VWSe4 (space group P-6m2, No. 187)
functional: r2SCAN+rVV10
formation energy: -0.73 eV per atom